Computed values

| formula | symmetry | system | method | remark | result |
|---|---|---|---|---|---|
| Σ3 (111)[1-10] STGB in fcc Au | - | pulled along its normal at 0 K with the lateral lattice held, 12-site bicrystal 2.9 Å across at its narrowest with boundaries 14 Å apart, 450 eV cutoff, strain counted from the clean bicrystal's length, tension positive | PBEsol | not fully relaxed | normal stress (at 18% strain) 9.6 GPa; normal stress (at 21% strain) 9.2 GPa |
| clean monoclinic ZrO2(-111) slab | - | surface Zr atom (bonded to 6 O, and to C of the adsorbate; 0.7 Å below the adsorbate-free surface's top heavy atom; one of 2 alike) beside the adsorbed product of the step ZnEt* → Zn* + Et* (earlier: ZnEt2 dissociates at its bond to Et), coverage 0.75 per nm² | r2SCAN ΔSCF on r2SCAN+rVV10 geometries | its lab check passed, but had no case like this; its calibration, in a metal, may not carry over; the product may have lower forms; less sure for a transition metal in a compound | core-level Zr 3d5/2 binding energy (from the vacuum level of the adsorbate-free surface, calibrated to one measured line) 186.28 eV |
| gaseous TiEtCl | - | name: chloro(ethyl)titanium | binary-encounter-Bethe (BEB) theory on G0W0 levels//ωB97X-D3(BJ) | not checked against measurements | electron-impact ionization rate coefficient (Maxwellian electrons, kT = 2 eV) 7.4e-16 m³/s; electron-impact ionization rate coefficient (Maxwellian electrons, kT = 3 eV) 4.7e-15 m³/s; electron-impact ionization rate coefficient (Maxwellian electrons, kT = 5 eV) 2.5e-14 m³/s; electron-impact ionization rate coefficient (Maxwellian electrons, kT = 10 eV) 1.1e-13 m³/s |
| a-In-Al-Zn-O (In:Al:Zn = 3:1:2) containing an H_i defect | - | 154-atom sample no. 2 | HSE06 | a learned potential made the glass; the activation energy is too high, to judge by measurements on In-Ga-Zn oxides | long-range migration barrier from the deepest site (charge +1) 1.47 eV |
| SiH3CH3(ads) → SiH2CH3(ads) + H(ads) on NbSi2(10-12) (Si termination, Cl precoverage 9.1 nm⁻²) | - | 1.53 nm² cell | r2SCAN+rVV10//rev-vdW-DF2 | the same calculation in rev-vdW-DF2 missed its lab check on clean surfaces' barriers; the layer has a lower arrangement that the search missed; the surface itself rearranges; the layer rearranges into a higher form than its reference, and a lower one may exist; the search may have missed a lower arrangement of the layer; may include a further rebuilding of the surface; the barrier may be far too high, as the top wasn't joined to the reactant; getting through the layer probably has a higher barrier; no saddle, as the path falls straight to the products | energy of the proposed path's top relative to the gas-phase reactant 0.20 eV |
| bare Mo(110) | - | band of the Mo-F stretch of F bonded to Mo and W (4 modes per cell) at the reacting site before the step WF5* → WF4* + F* (earlier: WF6 dissociates at its bond to F), 1.1 nm² cell | rev-vdW-DF2 | - | mean length of the stretching bonds 2.214 Å |
| hydroxylated anatase TiO2(001), with 4.7 terminal OH per nm² | - | reaction O-H* + ZrCl4 → O-ZrCl3* + HCl (first ligand exchange), 1.28 nm² cell | r2SCAN+rVV10 | - | H-Cl distance at the transition state (a bond that the reaction forms) 1.64 Å; Zr-O distance at the transition state (a bond that the reaction forms) 2.04 Å; O-H distance at the transition state (a bond that the reaction breaks) 1.12 Å; Zr-Cl distance at the transition state (a bond that the reaction breaks) 3.47 Å; lower bound on the transition state's imaginary frequency 81 cm-1 |
| octahedral-to-trigonal-bipyramidal coordination change from singlet [MgBr(H2O)5]⁺ to singlet [MgBr(H2O)4]⁺ in water | - | balanced by liquid water | LC-ωPBE-D3(BJ)/SMD//B3LYP-D4 with no outer waters | not checked against measurements | standard Gibbs energy change at 25 °C 11.1 kJ/mol |
| amorphous In-Ga-Zn oxide (In:Ga:Zn = 1:4:1) | - | Ga atom (bonded to 4 O at 1.78 to 1.90 Å), defect-free, quenched sample 4 | HSE06 on r2SCAN geometries | such values missed their lab check; a learned potential made the glass; the sign means little, as η is near 1 | quadrupole coupling C_Q of ⁷¹Ga -23.5 MHz |
| ZB GaAs | - | Ga_As–Te_As, in its lowest form at each charge | DD-r2SCAN | the spin is unsure | lowest principal value of the elastic dipole (positive if it expands the crystal) (charge +1, Fermi level at the valence band top) 3.0 eV; middle principal value of the elastic dipole (positive if it expands the crystal) (charge +1, Fermi level at the valence band top) 12.2 eV; highest principal value of the elastic dipole (positive if it expands the crystal) (charge +1, Fermi level at the valence band top) 13.1 eV |
| reaction in which aqueous acid, as H3O⁺, hydrolyzes the Zr–N bond of a ZrF3-NHZr(OH)3 cluster mimicking an oxidized zirconium nitride surface | - | 3 further explicit waters, etchant at 1 mol/L, hydrolysis | ωB97M-V/C-PCM//B3LYP-D4 | this method missed its lab check; the change with temperature is unreliable; the metal has fewer neighbors than in many solids, so may react far more easily than its film; the metal may hold too few waters; ωB97M-V's barriers on metals are below measured ones; forms with a further bridge, which can be much lower, were left out | log10 of the Eyring rate per bond in s⁻¹ (80 °C, 1 mol/L of etchant) 1.6; log10 of the Eyring rate per bond in s⁻¹ (160 °C, 1 mol/L of etchant) 3.7 |
| 4H-SiC | P63mc | Rh_Si, 4H polytype, charge 0, spin 1/2, on the hexagonal site of Si, about Cs symmetry, nucleus: Si with 4 C at 1.84 to 1.89 Å, 3.12 Å from the atom with the most spin, mean of 2 alike | r2SCAN on HSE06 geometries | - | net spin on the atom (in its Voronoi cell) 0.010 electrons |